Calculated properties

r2SCAN gives interstitial oxygen in the asymmetric Σ75 52.2° grain boundary (3 -4 0)/(2 -11 10) of body-centred cubic molybdenum (142 sites prescreened with a machine-learned potential, this one at rank 1 from the most stable, 0.67 solute atoms per square nanometre) (remark: not checked against measurements) a segregation energy from its most stable site in bulk Mo (negative if bound) of -2.89 eV.